Simulation summary

Formula	System	Functional	Remark	Result
oxygen vacancy (V_O) close to the interface between amorphous Al2O3 and amorphous In3GaZn2O8	within a-Al2O3, 5.2 Å beyond interface 1, first shell of 4 Al	r²SCAN	one site in one model; one charge is only metastable; the same calculation in HSE06 missed its lab check	defect level (+1/0) above E_V of a-In3GaZn2O8 2.35 eV
oxygen-vacancy–nitrogen complex near the interface of an amorphous HfO2 film on amorphous In3GaZn2O8	d_int = 2.9 Å (in a-In3GaZn2O8, from interface #1)	HSE06	one site in one model; includes a wider rearrangement of the stack; its depth differs with its charge; this method missed its lab check	defect level (+4/+3) above E_V of a-In3GaZn2O8 1.09 eV